When ordered In0.8Ga0.2N [No. 119] is calculated with OFR2, the V/N is 14.7 Å3/atom.
When As2Te5 [C2/m] (+1% biaxial strain in the (100) plane) is calculated with r2SCAN+D3(BJ), the lattice parameter along the a axis is 14.06 angstrom, the unit-cell edge length b is 4.050 angstrom, the unit-cell edge length c is 9.571 angstrom, the volumetric mass density is 5.884 g/cc, the mean nearest-neighbor separation is 2.728 angstrom and the distance from tellurium to the closest atom in its first coordination shell is 2.679 angstrom.
We ran rVV10 on 1T-VSe2 [No. 164] (at 1.5 GPa) and found that its V/N is 20.1 Å3/atom.
When C6H6Se4 [P21] (at 1.5 GPa) is calculated with HSE06+D3, the lattice parameter along the a axis is 6.271 angstrom, the unit-cell edge length b is 9.284 angstrom, the unit-cell edge length c is 7.243 angstrom, the volumetric mass density is 3.155 g/cc, the mean nearest-neighbor separation is 1.334 angstrom and the distance from hydrogen to the closest atom in its first coordination shell is 1.083 angstrom.
Experiment gives MoSe2 (P63/mmc) a formation enthalpy of -234.4 kJ/mol (298 K, fluorine combustion calorimetry). We ran AM05 on 1T-MoSe2 (remark: doubtful: it includes the strain energy of another functional's geometry) and found that its formation energy per atom is -0.44 eV atom⁻¹.
When ordered In0.5Al0.5Cl3 [No. 5] (+1.5% strain along the [100] axis, no transverse cell relaxation) is calculated with HSE06+BSE, the lowest direct exciton binding energy is 1.303 eV, the E_opt (first bright exciton) is 4.232 eV, the onset of the high-absorption region (α ≥ 10/μm) is 4.178 eV, the reflectivity R(λ = 589 nm) is 10.03 % and the refractive index n (λ = 589 nm) is 1.927.
We ran WC on Ti2Ni6B [Fm-3m] and found that its DOS within ~0.2 eV of E_F is 1.370 states/eV per atom.
When Ge6SnSi3C6 [No. 6] is calculated with DFT-PBEsol (remark: doubtful: the gap is so narrow that the bands may be inverted), the average electron effective mass is 0.71 mₑ.
When ordered Mg0.25Cd0.75Te [No. 121] (-0.75% isotropic strain within the (110) plane) is calculated with DFT-HSE06, the lattice parameter along the a axis is 6.532 angstrom, the unit-cell edge length c is 12.98 angstrom, the volumetric mass density is 5.229 g/cc, the mean nearest-neighbor separation is 2.803 angstrom, the distance from cadmium to the closest atom in its first coordination shell is 2.831 angstrom and the d_max from Cd to its first coordination shell is 2.839 angstrom.
We ran DFT-HSE06 on PbCdTeSe [No. 123] (remark: doubtful: it includes the strain energy of another functional's geometry) and found that its formation energy per atom is -0.42 eV atom⁻¹.
We ran DFT-r2SCAN on Ba2InSbP [No. 11] and found that its DOS within ~0.2 eV of E_F is 0.449 states/eV per atom.
When Mg2MnWO6 [No. 14] is calculated with DFT-HSE06, the largest local spin magnetic moment μ_spin is 4.490 Bohr magnetons.